Calculations on the (10-11) surface plane of hexagonal La2O3 (11.8 Å thick layer) with DFT (LDA) (remark: doubtful: it includes the strain energy of another functional's geometry) yield a surface energy of 1.5 J/m².
Calculations on the (11-20) surface plane of Ta3Cu2Al3 in P3m1, #156 (6.5 Å thick layer) with PET-OMAD-S (machine-learned potential) yield a surface energy of 1.7 J/m².
Calculations on the (110) surface of Pd8Al2Sb in C2/m (11.6 Å film) with DFT-r2SCAN yield a surface energy of 1.5 J/m².
Calculations on the (11-20) surface plane of PdAgSn2 in P-3m1, #164 (10.4 Å thick layer) with MACE-MPA-0 (machine-learned potential) yield a surface energy of 0.7 J/m².
With DFT-r2SCAN, we obtain for the (11-20) surface of MgV4GaC2 in P-6m2 (4.4 Å film) a surface energy of 2.5 J/m².
Calculations on the (001) surface plane of FeGeO3 clinopyroxene (7.5 Å thick layer) with PET-OMat-S (machine-learned potential) yield a surface energy of 1.1 J/m².
Calculations on the (0001) surface plane of beta-Ge3N4 in P63/m, #176 (7.7 Å thick layer) with DFT-PBEsol yield a surface energy of 2.2 J/m².
With EAM (force field), we obtain for the (11-20) surface plane of Fe5Pt in R-3m, #166 (5.8 Å thick layer) (remark: not the ground state) a surface energy of 0.9 J/m².